Simulation summary

With HSE12s, we obtain for Zn<sub>4</sub>CdS<sub>3</sub>Te<sub>2</sub> (No. 160) (at 1 GPa) (remark: without LO-TO splitting) a highest optical phonon frequency at Γ of 340 cm^-1.